First-principles data

At the r²SCAN level, MnFe5Ge3 [P-31m] shows a states at the Fermi level of 0.60 per eV per atom.
According to r²SCAN, Mg8Au2In [C2/m] has a states at the Fermi level of 0.39 per eV per atom.
At the r²SCAN level, Ag3Zn4Ga2 [P3m1] shows a states at the Fermi level of 0.26 per eV per atom.
According to r²SCAN, Y4PdPt5 [C2/m] has a states at the Fermi level of 0.50 per eV per atom.
At the r²SCAN+rVV10 level, Ca2CuZn2Sb3 [P63/mmc] shows a states at the Fermi level of 0.010 per eV per atom.
According to r²SCAN+rVV10, InTa2Se4 [Imm2] has a states at the Fermi level of 0.37 per eV per atom.
According to r²SCAN, La2Zn2Sn [P4/mbm] has a states at the Fermi level of 0.51 per eV per atom.
According to r²SCAN, ScPt2Au [I-4m2] has a states at the Fermi level of 0.26 per eV per atom.
At the r²SCAN level, V2Rh5Ir [Amm2] shows a states at the Fermi level of 0.53 per eV per atom.
According to r²SCAN, Ba2Pd6GeB [R-3m] has a states at the Fermi level of 0.53 per eV per atom.
At the r²SCAN level, BaAu2SnGe [P4/nmm] shows a states at the Fermi level of 0.45 per eV per atom.
According to r²SCAN, Sc2RhZn3 [R-3m] has a states at the Fermi level of 0.70 per eV per atom.